{"compound": "ordered W0.25Mo0.75S2", "space_group": "Cmcm, no. 63", "method": "rev-vdW-DF2", "electron effective mass [m₀]": 0.69}
{"compound": "InB7N8", "space_group": "Cmm2", "system": "at 2 GPa", "method": "GFN1-xTB (tight binding)", "electron effective mass [m₀]": 1.17}